Calculated properties

At the r2SCAN level, Ag2MnCr2Se6 (No. 12) shows a 4d orbital population per Ag atom (occupied states) of 9.8, a centre of gravity of the occupied Ag 4d states with respect to the top of the valence band of -3.91 eV, a 3d orbital population per Mn atom (occupied states) of 5.3, a centre of gravity of the occupied Mn 3d states with respect to the top of the valence band of -3.73 eV, a 3d orbital population per Cr atom (occupied states) of 4.7 and a centre of gravity of the occupied Cr 3d states with respect to the top of the valence band of -2.41 eV.
According to r2SCAN, Dy4Ni13C4 (No. 65) has a 5d orbital population per Dy atom (occupied states) of 2.3, an occupied Dy 5d band center relative to the Fermi level of -2.93 eV, a 3d orbital population per Ni atom (occupied states) of 8.8, an occupied Ni 3d band center relative to the Fermi level of -2.17 eV, a 2p orbital population per C atom (occupied states) of 3.5 and an occupied C 2p band center relative to the Fermi level of -5.61 eV.